Relaxed structures from a DFT study of Ge on Si's site at the C core of the basal 90° Shockley partial in SiC (P63mc)

They can include metastable forms and reference structures, such as a clean host or a free molecule. Learned potentials proposed many of the starting structures, and made any amorphous part.

The defect in the dipole's cell (C448GeSi447, charge +2), relaxed in r2SCAN:
896
Lattice="19.5527 -20.1928 -1.5565 17.7566 20.1928 1.5522 0 0 12.3107" pbc="T T T"
C 8.891 -5.503 -0.065
C 17.572 -17.964 -0.011
Si 19.37 -17.339 -0.006
C 19.452 -15.448 -0.009
Si 15.941 -14.79 -0.01
Si 21.243 -14.822 -0.009
C 15.969 -12.904 -0.011
C 21.282 -12.921 -0.012
Si 14.207 -12.27 -0.011
Si 19.512 -12.286 -0.011
Si 24.852 -12.31 -0.019
C 14.205 -10.401 -0.013
C 19.52 -10.395 -0.011
C 24.864 -10.398 -0.014
Si 12.43 -9.787 -0.015
Si 17.743 -9.764 -0.011
Si 23.083 -9.758 -0.012
Si 28.433 -9.765 -0.016
C 12.413 -7.916 -0.02
C 17.722 -7.873 -0.011
C 23.076 -7.845 -0.009
C 28.441 -7.833 -0.009
Si 8.883 -7.351 -0.036
Si 14.173 -7.283 -0.013
Si 19.49 -7.242 -0.009
Si 24.857 -7.205 -0.009
Si 30.234 -7.213 -0.017
C 14.134 -5.408 -0.01
C 19.439 -5.351 -0.008
C 24.831 -5.288 -0.004
C 30.258 -5.29 -0.02
Si 10.648 -4.89 -0.021
Si 5.407 -4.812 -0.022
Si 15.878 -4.75 -0.007
Si 21.202 -4.71 -0.009
Si 32.08 -4.697 -0.011
Si 26.619 -4.631 0.027
C 10.662 -3.061 -0.013
C 5.487 -2.927 -0.019
C 15.782 -2.858 0
C 21.093 -2.812 -0.011
C 32.158 -2.786 -0.015
Si 13.996 -2.258 0.001
Si 3.787 -2.238 0.012
Si 19.269 -2.2 -0.005
Si 24.655 -2.131 0.011
Si 30.374 -2.123 -0.027
C 13.803 -0.369 0.021
C 19.066 -0.313 -0.002
C 35.995 -0.304 -0.002
C 26.569 -2.688 0.081
C 4.051 -0.345 0.074
Si 5.932 0.245 0.127
Si 12.011 0.224 0.065
Si 27.196 0.551 0.337
Ge 9.396 0.213 1.181
C 8.073 -3.02 1.354
Si 25.06 0.54 1.43
C 8.953 2.17 1.423
C 20.226 -17.98 1.535
Si 22.038 -17.361 1.539
C 22.116 -15.465 1.531
C 16.803 -15.431 1.528
Si 18.585 -14.805 1.529
Si 23.919 -14.85 1.524
C 13.325 -12.882 1.528
C 18.622 -12.912 1.528
C 23.952 -12.938 1.523
Si 16.857 -12.278 1.527
Si 22.178 -12.295 1.527
C 11.549 -10.409 1.526
C 16.86 -10.398 1.527
C 22.19 -10.394 1.527
C 27.539 -10.408 1.523
Si 9.773 -9.803 1.523
Si 15.085 -9.774 1.527
Si 20.408 -9.762 1.528
Si 25.76 -9.758 1.525
C 9.765 -7.941 1.51
C 15.065 -7.893 1.525
C 20.392 -7.862 1.53
C 25.761 -7.833 1.529
Si 11.531 -7.324 1.525
Si 16.825 -7.256 1.529
Si 22.167 -7.229 1.53
Si 27.548 -7.197 1.534
C 6.257 -5.453 1.515
C 11.512 -5.465 1.529
C 16.776 -5.371 1.531
C 22.121 -5.331 1.531
C 27.556 -5.271 1.544
Si 8.031 -4.872 1.454
Si 13.247 -4.791 1.529
Si 18.529 -4.727 1.532
Si 23.892 -4.683 1.533
Si 29.382 -4.667 1.532
C 2.884 -2.87 1.543
C 13.179 -2.904 1.54
C 18.42 -2.833 1.535
C 23.784 -2.783 1.533
C 29.449 -2.761 1.533
Si 6.368 -2.36 1.526
Si 11.408 -2.323 1.525
Si 16.615 -2.218 1.541
Si 21.943 -2.181 1.532
Si 33.111 -2.181 1.53
C 21.708 -0.294 1.529
C 33.341 -0.283 1.511
Si 19.897 0.331 1.539
Si 35.159 0.341 1.532
Si 29.93 0.408 1.514
C 14.386 2.177 1.55
C 19.73 2.221 1.541
Si 5.179 2.799 1.548
Si 10.754 2.772 1.518
Si 16.155 2.822 1.545
Si 21.468 2.872 1.54
Si 31.861 2.903 1.543
C 5.246 4.699 1.537
C 10.692 4.671 1.532
C 16.07 4.712 1.542
C 21.399 4.751 1.544
C 31.92 4.782 1.543
Si 7.054 5.313 1.51
Si 12.472 5.32 1.54
Si 17.838 5.357 1.543
Si 23.145 5.41 1.549
Si 28.427 5.466 1.547
C 7.076 7.233 1.528
C 12.446 7.23 1.541
C 17.799 7.251 1.543
C 23.12 7.284 1.546
C 28.426 7.324 1.542
Si 10.655 7.853 1.538
Si 16.012 7.87 1.543
Si 21.341 7.891 1.544
Si 26.651 7.922 1.546
C 10.658 9.773 1.542
C 16.007 9.765 1.544
C 21.329 9.766 1.542
C 26.644 9.778 1.537
Si 14.229 10.401 1.544
Si 19.557 10.397 1.543
Si 24.867 10.387 1.539
C 14.25 12.31 1.547
C 19.571 12.288 1.545
C 24.866 12.252 1.535
Si 16.04 12.928 1.547
Si 21.346 12.9 1.542
C 16.092 14.825 1.55
C 21.387 14.781 1.544
Si 27.655 -2.113 1.594
C 11.218 -0.443 1.588
C 1.336 -0.317 1.553
C 16.403 -0.332 1.558
Si 3.149 0.304 1.571
Si 14.578 0.284 1.582
C 3.348 2.195 1.554
C 30.083 2.291 1.554
C 24.92 2.381 1.551
Si 26.665 3.003 1.594
C 26.667 4.848 1.569
Si 17.89 15.449 1.55
C 17.998 17.347 1.557
Si 16.251 17.992 1.554
C 28.153 -0.245 1.699
C 6.725 -0.527 1.773
C 8.233 -0.539 2.508
Si 8.802 -2.362 2.909
Si 8.882 -7.337 3.044
C 8.877 -5.478 3.018
Si 10.618 -4.831 3.048
Si 24.684 -2.132 3.044
C 30.78 -0.252 3.02
C 24.414 -0.243 3.004
Si 7.932 2.735 2.983
C 7.949 4.653 3.031
C 17.569 -17.964 3.067
Si 19.366 -17.338 3.071
C 19.449 -15.448 3.069
Si 15.95 -14.778 3.068
Si 21.241 -14.821 3.068
C 15.975 -12.897 3.068
C 21.28 -12.92 3.066
Si 14.209 -12.272 3.068
Si 19.511 -12.286 3.067
Si 24.854 -12.312 3.059
C 14.207 -10.403 3.066
C 19.52 -10.395 3.067
C 24.866 -10.399 3.064
Si 12.433 -9.792 3.064
Si 17.742 -9.766 3.067
Si 23.084 -9.758 3.066
Si 28.433 -9.765 3.065
C 12.419 -7.926 3.059
C 17.721 -7.874 3.068
C 23.076 -7.846 3.068
C 28.441 -7.833 3.073
Si 14.175 -7.283 3.063
Si 19.49 -7.243 3.069
Si 24.858 -7.206 3.068
Si 30.234 -7.213 3.075
C 14.137 -5.408 3.065
C 19.438 -5.352 3.071
C 24.833 -5.291 3.069
C 30.26 -5.291 3.084
Si 5.408 -4.818 3.066
Si 15.877 -4.747 3.07
Si 21.201 -4.711 3.07
Si 32.085 -4.703 3.075
Si 26.621 -4.633 3.072
C 5.492 -2.941 3.075
C 10.573 -2.937 3.054
C 15.777 -2.854 3.078
C 21.089 -2.815 3.071
C 32.173 -2.8 3.08
C 26.574 -2.691 3.071
Si 3.781 -2.248 3.083
Si 13.985 -2.249 3.085
Si 19.268 -2.201 3.075
Si 30.401 -2.129 3.071
C 13.714 -0.367 3.141
C 3.96 -0.349 3.116
C 19.062 -0.315 3.074
C 35.992 -0.303 3.078
Si 0.501 0.323 3.096
Si 17.253 0.312 3.087
Si 22.548 0.365 3.051
Si 32.557 0.373 3.06
C 6.061 2.134 3.073
C 11.661 2.119 3.085
C 17.076 2.204 3.082
C 22.359 2.248 3.08
C 32.703 2.258 3.079
C 27.527 2.374 3.141
Si 13.454 2.782 3.089
Si 18.826 2.846 3.079
Si 24.069 2.938 3.101
Si 34.487 2.877 3.079
Si 29.28 3.005 3.087
C 13.378 4.681 3.08
C 18.744 4.731 3.081
C 24.033 4.802 3.098
C 29.299 4.85 3.082
Si 9.758 5.282 3.066
Si 15.157 5.335 3.082
Si 20.499 5.378 3.082
Si 31.071 5.442 3.081
Si 25.782 5.453 3.103
C 9.758 7.211 3.076
C 15.123 7.239 3.082
C 20.464 7.263 3.082
C 25.771 7.313 3.088
Si 7.977 7.863 3.071
Si 13.334 7.86 3.082
Si 18.682 7.88 3.082
Si 23.993 7.909 3.084
Si 29.311 7.925 3.081
C 13.332 9.768 3.083
C 18.672 9.766 3.082
C 23.983 9.771 3.079
Si 11.553 10.416 3.082
Si 16.898 10.399 3.083
Si 22.211 10.393 3.081
C 11.568 12.342 3.085
C 16.917 12.298 3.085
C 22.217 12.272 3.08
Si 13.366 12.947 3.085
Si 18.699 12.918 3.084
Si 23.991 12.872 3.073
C 18.751 14.809 3.087
C 13.408 14.852 3.086
Si 20.538 15.428 3.085
Si 15.22 15.464 3.088
C 15.32 17.367 3.09
Si 18.908 17.979 3.096
Si 5.753 0.242 3.156
Si 11.834 0.218 3.185
Si 27.853 0.574 3.414
Si 8.325 0.219 4.306
C 8.054 -3.01 4.498
Si 29.991 0.544 4.502
C 8.79 2.085 4.506
C 20.223 -17.978 4.61
Si 22.035 -17.357 4.614
C 22.115 -15.463 4.606
C 16.802 -15.434 4.607
Si 18.584 -14.806 4.608
Si 23.917 -14.848 4.599
C 13.322 -12.888 4.607
C 18.621 -12.912 4.607
C 23.951 -12.938 4.598
Si 16.857 -12.278 4.607
Si 22.177 -12.295 4.604
C 11.55 -10.409 4.603
C 16.86 -10.397 4.607
C 22.19 -10.394 4.605
C 27.538 -10.41 4.6
Si 9.773 -9.804 4.597
Si 15.085 -9.772 4.605
Si 20.409 -9.761 4.606
Si 25.76 -9.758 4.603
C 9.766 -7.943 4.583
C 15.064 -7.891 4.604
C 20.394 -7.86 4.607
C 25.76 -7.832 4.608
Si 11.529 -7.321 4.588
Si 16.825 -7.256 4.606
Si 22.17 -7.226 4.607
Si 27.543 -7.188 4.612
C 6.256 -5.463 4.598
C 11.508 -5.457 4.581
C 16.775 -5.371 4.609
C 22.128 -5.325 4.608
C 27.534 -5.248 4.623
Si 8.02 -4.869 4.557
Si 13.249 -4.798 4.602
Si 18.528 -4.728 4.61
Si 23.904 -4.676 4.607
Si 29.337 -4.619 4.609
C 2.885 -2.865 4.623
C 13.184 -2.918 4.611
C 18.418 -2.834 4.613
C 23.817 -2.767 4.6
C 29.334 -2.636 4.606
Si 11.415 -2.364 4.623
Si 6.373 -2.299 4.612
Si 16.615 -2.218 4.617
Si 21.955 -2.179 4.605
Si 33.123 -2.181 4.61
C 1.348 -0.317 4.645
C 16.416 -0.331 4.625
C 21.714 -0.294 4.587
C 33.347 -0.284 4.607
Si 14.603 0.287 4.641
Si 19.897 0.331 4.607
Si 35.157 0.341 4.618
Si 25.116 0.399 4.59
C 3.361 2.189 4.639
C 14.401 2.18 4.623
C 19.726 2.221 4.617
C 24.961 2.287 4.628
C 30.133 2.385 4.621
Si 10.682 2.684 4.599
Si 5.198 2.784 4.633
Si 16.163 2.826 4.621
Si 21.463 2.871 4.617
Si 31.894 2.943 4.62
C 10.654 4.62 4.61
C 5.252 4.689 4.618
C 16.074 4.714 4.62
C 21.396 4.752 4.621
C 26.664 4.836 4.644
C 31.937 4.808 4.62
Si 7.061 5.299 4.592
Si 12.452 5.295 4.616
Si 17.84 5.358 4.62
Si 23.14 5.421 4.626
Si 28.426 5.455 4.629
C 7.078 7.225 4.606
C 12.436 7.216 4.618
C 17.801 7.252 4.621
C 23.117 7.291 4.623
C 28.426 7.317 4.622
Si 10.652 7.853 4.615
Si 16.014 7.87 4.62
Si 21.339 7.894 4.621
Si 26.652 7.921 4.624
C 10.658 9.773 4.619
C 16.007 9.766 4.621
C 21.328 9.768 4.62
C 26.644 9.776 4.615
Si 14.23 10.403 4.621
Si 19.556 10.398 4.621
Si 24.868 10.388 4.616
C 14.25 12.312 4.623
C 19.57 12.287 4.623
C 24.867 12.256 4.612
Si 16.04 12.929 4.624
Si 21.346 12.899 4.62
C 16.092 14.826 4.626
C 21.386 14.78 4.622
Si 17.89 15.45 4.627
C 17.998 17.35 4.634
Si 16.249 17.992 4.631
Si 27.39 -2.084 4.662
C 6.581 -0.402 4.698
Si 3.172 0.299 4.673
Si 26.666 2.984 4.667
C 11.027 -0.534 4.831
C 26.898 -0.237 4.764
C 9.482 -0.553 5.511
Si 8.974 -2.386 5.969
C 17.572 -17.964 6.144
Si 19.369 -17.339 6.149
C 19.451 -15.448 6.147
Si 15.941 -14.79 6.145
Si 21.243 -14.822 6.146
C 15.969 -12.904 6.145
C 21.282 -12.921 6.144
Si 14.207 -12.27 6.144
Si 19.512 -12.286 6.145
Si 24.852 -12.311 6.137
C 14.204 -10.401 6.143
C 19.52 -10.395 6.144
C 24.865 -10.398 6.142
Si 12.43 -9.787 6.141
Si 17.743 -9.764 6.145
Si 23.083 -9.758 6.144
Si 28.433 -9.765 6.14
C 12.413 -7.916 6.136
C 17.722 -7.873 6.145
C 23.076 -7.845 6.146
C 28.441 -7.833 6.146
Si 8.883 -7.351 6.12
Si 14.172 -7.281 6.143
Si 19.49 -7.242 6.146
Si 24.857 -7.205 6.147
Si 30.234 -7.213 6.139
C 8.89 -5.504 6.092
C 14.132 -5.405 6.146
C 19.439 -5.351 6.148
C 30.259 -5.29 6.135
Si 10.645 -4.886 6.135
Si 5.407 -4.812 6.135
Si 15.876 -4.748 6.148
Si 21.202 -4.71 6.147
Si 32.08 -4.697 6.144
C 10.653 -3.055 6.145
C 5.485 -2.927 6.138
C 21.093 -2.812 6.145
C 32.158 -2.786 6.14
Si 19.269 -2.2 6.15
Si 30.374 -2.123 6.128
C 24.273 -0.26 6.108
C 30.64 -0.224 6.084
Si 22.499 0.361 6.136
Si 32.506 0.376 6.129
C 11.69 2.121 6.141
Si 7.95 2.725 6.095
C 7.955 4.647 6.128
Si 9.758 5.282 6.146
Si 7.977 7.862 6.148
C 24.831 -5.288 6.152
Si 26.619 -4.631 6.182
C 15.778 -2.857 6.155
C 26.569 -2.688 6.237
Si 13.991 -2.254 6.157
Si 3.786 -2.238 6.168
Si 24.655 -2.131 6.166
C 13.79 -0.366 6.181
C 4.044 -0.345 6.231
C 19.066 -0.313 6.154
C 35.995 -0.304 6.154
Si 11.992 0.228 6.223
Si 0.493 0.325 6.172
Si 17.246 0.312 6.166
C 6.094 2.142 6.188
C 17.073 2.204 6.162
C 22.353 2.248 6.153
C 32.694 2.257 6.156
C 27.516 2.358 6.217
Si 13.466 2.794 6.153
Si 18.826 2.844 6.159
Si 24.067 2.941 6.15
Si 34.483 2.873 6.159
Si 29.271 2.961 6.176
C 13.383 4.688 6.156
C 18.743 4.73 6.159
C 24.032 4.802 6.159
C 29.293 4.823 6.167
Si 15.16 5.338 6.157
Si 20.499 5.377 6.16
Si 31.065 5.433 6.16
Si 25.782 5.451 6.177
C 9.758 7.211 6.153
C 15.124 7.24 6.158
C 20.464 7.263 6.16
C 25.771 7.311 6.165
Si 13.334 7.858 6.156
Si 18.682 7.88 6.16
Si 23.993 7.908 6.162
Si 29.311 7.926 6.159
C 13.334 9.765 6.158
C 18.672 9.766 6.16
C 23.984 9.771 6.156
Si 11.555 10.411 6.159
Si 16.898 10.399 6.161
Si 22.21 10.393 6.158
C 11.573 12.331 6.163
C 16.917 12.299 6.162
C 22.216 12.27 6.158
Si 13.368 12.944 6.164
Si 18.699 12.919 6.162
Si 23.99 12.867 6.153
C 13.414 14.848 6.167
C 18.75 14.81 6.165
Si 20.538 15.43 6.164
Si 15.223 15.463 6.167
C 15.327 17.365 6.17
Si 18.908 17.979 6.177
Si 5.923 0.244 6.285
Si 27.195 0.551 6.492
Si 9.407 0.205 7.353
C 8.07 -3.027 7.516
Si 8.029 -4.876 7.611
Si 25.06 0.54 7.586
C 8.968 2.097 7.57
C 20.225 -17.98 7.691
Si 22.038 -17.36 7.694
C 22.116 -15.465 7.686
C 16.803 -15.431 7.684
Si 23.918 -14.85 7.679
Si 18.585 -14.805 7.684
C 13.325 -12.882 7.683
C 18.622 -12.912 7.683
C 23.951 -12.938 7.678
Si 16.857 -12.278 7.683
Si 22.178 -12.295 7.682
C 11.549 -10.409 7.681
C 16.86 -10.397 7.682
C 22.19 -10.394 7.683
C 27.539 -10.408 7.678
Si 9.773 -9.804 7.678
Si 15.085 -9.774 7.682
Si 20.408 -9.762 7.684
Si 25.76 -9.758 7.681
C 9.766 -7.943 7.665
C 15.065 -7.893 7.68
C 20.392 -7.862 7.685
C 25.762 -7.833 7.685
Si 11.53 -7.323 7.68
Si 16.825 -7.256 7.684
Si 22.167 -7.229 7.685
Si 27.548 -7.197 7.689
C 6.256 -5.455 7.671
C 11.51 -5.463 7.683
C 16.776 -5.371 7.686
C 22.121 -5.331 7.686
C 27.556 -5.271 7.699
Si 13.243 -4.787 7.684
Si 18.529 -4.727 7.687
Si 23.893 -4.683 7.688
Si 29.382 -4.667 7.688
C 2.883 -2.87 7.699
C 13.171 -2.896 7.695
C 18.419 -2.833 7.689
C 23.784 -2.783 7.689
C 29.449 -2.762 7.688
Si 6.369 -2.359 7.681
Si 11.397 -2.311 7.679
Si 16.614 -2.217 7.696
Si 21.943 -2.181 7.687
Si 33.111 -2.181 7.685
Si 27.655 -2.113 7.749
C 11.157 -0.422 7.745
C 1.335 -0.317 7.71
C 16.402 -0.331 7.713
C 21.708 -0.294 7.684
C 33.341 -0.283 7.666
Si 3.147 0.304 7.728
Si 14.576 0.285 7.736
Si 19.898 0.331 7.694
Si 35.158 0.341 7.687
Si 29.93 0.408 7.669
C 3.348 2.195 7.71
C 14.386 2.178 7.705
C 19.731 2.221 7.697
C 30.083 2.291 7.71
C 24.92 2.381 7.706
Si 5.18 2.798 7.703
Si 10.754 2.757 7.671
Si 16.155 2.823 7.701
Si 21.468 2.872 7.696
Si 31.861 2.903 7.699
Si 26.665 3.003 7.749
C 5.246 4.698 7.693
C 10.688 4.66 7.687
C 16.07 4.712 7.698
C 21.399 4.751 7.7
C 26.667 4.848 7.725
C 31.92 4.781 7.698
Si 7.055 5.308 7.666
Si 12.47 5.315 7.695
Si 17.838 5.357 7.698
Si 23.145 5.41 7.705
Si 28.427 5.466 7.702
C 7.076 7.231 7.683
C 12.444 7.226 7.696
C 17.799 7.251 7.698
C 23.12 7.284 7.701
C 28.426 7.324 7.697
Si 10.654 7.852 7.693
Si 16.012 7.87 7.698
Si 21.341 7.891 7.699
Si 26.651 7.922 7.702
C 10.658 9.772 7.697
C 16.007 9.765 7.699
C 21.329 9.766 7.698
C 26.644 9.778 7.692
Si 14.229 10.4 7.699
Si 19.557 10.397 7.699
Si 24.867 10.387 7.695
C 14.25 12.309 7.702
C 19.571 12.288 7.7
C 24.866 12.252 7.69
Si 16.04 12.928 7.702
Si 21.346 12.9 7.698
C 16.092 14.825 7.705
C 21.387 14.781 7.699
Si 17.89 15.449 7.706
C 17.998 17.347 7.713
Si 16.25 17.992 7.71
C 6.737 -0.522 7.913
C 28.153 -0.245 7.854
C 8.267 -0.524 8.615
Si 8.806 -2.357 9.059
Si 7.941 2.721 9.13
C 17.569 -17.964 9.223
Si 19.366 -17.338 9.227
C 19.449 -15.447 9.224
Si 15.95 -14.778 9.223
Si 21.241 -14.821 9.223
C 15.975 -12.897 9.223
C 21.28 -12.92 9.221
Si 14.209 -12.273 9.223
Si 19.511 -12.286 9.223
Si 24.853 -12.312 9.214
C 14.207 -10.403 9.221
C 19.52 -10.395 9.223
C 24.866 -10.399 9.219
Si 12.433 -9.792 9.219
Si 17.742 -9.766 9.222
Si 23.084 -9.758 9.222
Si 28.433 -9.765 9.22
C 12.419 -7.926 9.213
C 17.721 -7.874 9.223
C 23.076 -7.846 9.223
C 28.441 -7.832 9.228
Si 8.883 -7.339 9.199
Si 14.175 -7.283 9.217
Si 19.49 -7.243 9.224
Si 24.858 -7.206 9.224
Si 30.234 -7.213 9.23
C 8.879 -5.481 9.173
C 14.137 -5.407 9.218
C 19.438 -5.352 9.226
C 24.833 -5.29 9.224
C 30.26 -5.291 9.239
Si 5.408 -4.818 9.22
Si 10.618 -4.831 9.203
Si 15.877 -4.747 9.225
Si 21.201 -4.711 9.225
Si 32.085 -4.703 9.23
Si 26.621 -4.633 9.228
C 5.492 -2.94 9.229
C 10.576 -2.937 9.21
C 15.777 -2.854 9.231
C 21.089 -2.815 9.226
C 32.173 -2.8 9.235
C 26.574 -2.691 9.227
Si 3.782 -2.248 9.238
Si 13.985 -2.249 9.238
Si 19.268 -2.201 9.229
Si 24.684 -2.132 9.199
Si 30.4 -2.129 9.227
C 19.063 -0.315 9.229
C 30.779 -0.252 9.176
C 35.992 -0.303 9.234
C 24.414 -0.243 9.16
Si 17.254 0.313 9.24
Si 22.548 0.365 9.207
Si 32.556 0.373 9.215
C 6.065 2.131 9.226
C 11.665 2.119 9.242
C 17.076 2.204 9.237
C 22.359 2.248 9.236
C 32.703 2.258 9.234
Si 13.455 2.782 9.245
Si 18.827 2.846 9.234
Si 34.486 2.877 9.234
Si 29.28 3.005 9.243
C 7.952 4.644 9.183
C 13.378 4.681 9.236
C 18.744 4.731 9.236
C 29.299 4.849 9.237
Si 9.758 5.278 9.221
Si 15.157 5.335 9.238
Si 20.499 5.378 9.237
Si 31.071 5.442 9.237
C 9.757 7.208 9.231
C 15.123 7.239 9.237
C 20.464 7.263 9.237
C 25.771 7.313 9.244
Si 7.977 7.862 9.225
Si 13.333 7.859 9.237
Si 18.682 7.88 9.237
Si 23.993 7.908 9.24
Si 29.311 7.925 9.237
C 13.332 9.767 9.238
C 18.672 9.766 9.237
C 23.983 9.771 9.234
Si 11.553 10.415 9.237
Si 16.898 10.399 9.238
Si 22.21 10.393 9.236
C 11.568 12.342 9.24
C 16.917 12.298 9.24
C 22.216 12.271 9.236
Si 13.366 12.947 9.24
Si 18.699 12.918 9.24
Si 23.99 12.87 9.229
C 18.75 14.809 9.243
C 13.408 14.852 9.242
Si 20.537 15.427 9.241
Si 15.22 15.464 9.243
C 15.32 17.367 9.246
C 13.71 -0.367 9.291
C 3.967 -0.35 9.27
Si 5.764 0.239 9.306
Si 11.831 0.217 9.338
Si 0.501 0.323 9.252
C 27.527 2.374 9.296
Si 24.069 2.938 9.256
C 24.033 4.802 9.253
Si 25.782 5.453 9.259
Si 18.907 17.979 9.252
Si 27.852 0.574 9.569
Si 8.338 0.215 10.428
C 8.053 -3.016 10.644
C 9.766 -7.944 10.738
Si 11.53 -7.322 10.743
C 11.51 -5.459 10.735
Si 8.019 -4.872 10.708
C 21.714 -0.294 10.743
Si 25.116 0.399 10.745
Si 29.992 0.545 10.658
C 8.793 2.083 10.663
Si 7.061 5.3 10.742
C 20.224 -17.978 10.765
Si 22.036 -17.357 10.769
C 22.116 -15.463 10.761
C 16.802 -15.433 10.762
Si 18.584 -14.806 10.764
Si 23.918 -14.848 10.754
C 13.322 -12.888 10.762
C 18.621 -12.912 10.762
C 23.952 -12.937 10.753
Si 16.857 -12.278 10.762
Si 22.178 -12.295 10.759
C 11.55 -10.409 10.758
C 16.86 -10.397 10.762
C 22.19 -10.394 10.76
C 27.538 -10.409 10.755
Si 9.773 -9.805 10.753
Si 15.085 -9.773 10.76
Si 20.409 -9.761 10.761
Si 25.76 -9.757 10.759
C 15.064 -7.891 10.758
C 20.394 -7.86 10.762
C 25.76 -7.831 10.763
Si 16.825 -7.256 10.761
Si 22.17 -7.226 10.763
Si 27.543 -7.188 10.767
C 6.255 -5.464 10.752
C 16.775 -5.371 10.763
C 22.128 -5.325 10.764
C 27.534 -5.248 10.778
Si 13.252 -4.801 10.757
Si 18.528 -4.728 10.765
Si 23.904 -4.676 10.762
Si 29.337 -4.619 10.765
C 2.886 -2.864 10.778
C 13.192 -2.923 10.765
C 18.419 -2.834 10.768
C 23.817 -2.767 10.756
C 29.334 -2.636 10.761
Si 11.428 -2.371 10.777
Si 6.376 -2.301 10.765
Si 16.616 -2.218 10.771
Si 21.955 -2.179 10.76
Si 33.123 -2.181 10.766
Si 27.39 -2.084 10.817
C 6.598 -0.405 10.848
C 1.351 -0.317 10.8
C 16.418 -0.332 10.777
C 33.346 -0.284 10.762
Si 3.177 0.299 10.827
Si 14.605 0.286 10.791
Si 19.897 0.331 10.762
Si 35.157 0.341 10.773
C 3.362 2.189 10.793
C 14.402 2.18 10.778
C 19.726 2.22 10.773
C 24.961 2.287 10.784
C 30.133 2.385 10.777
Si 10.684 2.683 10.756
Si 5.199 2.784 10.785
Si 16.163 2.826 10.776
Si 21.463 2.871 10.772
Si 31.894 2.943 10.775
Si 26.666 2.984 10.823
C 10.655 4.619 10.767
C 5.253 4.689 10.772
C 16.074 4.714 10.775
C 21.396 4.752 10.776
C 26.664 4.836 10.8
C 31.937 4.808 10.775
Si 12.452 5.295 10.772
Si 17.84 5.358 10.775
Si 23.14 5.421 10.781
Si 28.426 5.455 10.785
C 7.078 7.226 10.759
C 12.436 7.216 10.774
C 17.801 7.252 10.776
C 23.117 7.291 10.778
C 28.426 7.317 10.777
Si 10.652 7.853 10.77
Si 16.014 7.87 10.775
Si 21.338 7.893 10.777
Si 26.652 7.92 10.78
C 10.658 9.773 10.774
C 16.007 9.766 10.776
C 21.327 9.768 10.775
C 26.644 9.776 10.77
Si 14.23 10.403 10.776
Si 19.556 10.398 10.776
Si 24.868 10.388 10.772
C 14.25 12.312 10.778
C 19.57 12.287 10.778
C 24.867 12.255 10.767
Si 16.04 12.929 10.779
Si 21.345 12.899 10.776
C 16.092 14.826 10.781
C 21.386 14.78 10.777
Si 17.89 15.45 10.783
C 17.997 17.35 10.79
Si 16.249 17.992 10.787
C 26.899 -0.237 10.919
C 11.043 -0.541 10.978
C 9.511 -0.594 11.581
Si 8.983 -2.397 12.106
C 30.64 -0.225 12.24
Si 7.944 2.742 12.244
C 24.274 -0.26 12.263
Si 0.495 0.325 12.326
Si 17.246 0.312 12.321
Si 22.499 0.361 12.291
Si 32.506 0.376 12.285
C 6.095 2.143 12.341
C 11.688 2.119 12.3
C 17.073 2.203 12.318
C 22.353 2.248 12.309
C 32.694 2.257 12.312
Si 13.466 2.794 12.309
Si 18.826 2.844 12.315
Si 24.067 2.941 12.306
Si 34.483 2.873 12.315
Si 29.271 2.961 12.331
C 7.953 4.658 12.278
C 13.383 4.688 12.311
C 18.743 4.729 12.315
C 24.032 4.802 12.314
C 29.293 4.823 12.322
Si 9.759 5.286 12.3
Si 15.16 5.338 12.312
Si 20.499 5.377 12.316
Si 31.065 5.433 12.316
Si 25.782 5.45 12.332
C 9.758 7.213 12.307
C 15.125 7.24 12.313
C 20.464 7.263 12.316
C 25.771 7.312 12.321
Si 7.977 7.862 12.302
Si 13.335 7.859 12.311
Si 18.682 7.88 12.315
Si 23.993 7.908 12.317
Si 29.311 7.926 12.314
C 13.334 9.766 12.313
C 18.672 9.766 12.315
C 23.984 9.771 12.312
Si 11.555 10.411 12.314
Si 16.898 10.399 12.316
Si 22.21 10.392 12.314
C 11.573 12.331 12.318
C 16.917 12.299 12.318
C 22.216 12.27 12.313
Si 13.368 12.944 12.319
Si 18.699 12.919 12.317
Si 23.99 12.866 12.308
C 13.414 14.848 12.322
C 18.751 14.81 12.32
Si 20.538 15.43 12.319
Si 15.223 15.463 12.322
C 15.327 17.365 12.326
Si 18.909 17.979 12.332
C 27.516 2.358 12.373
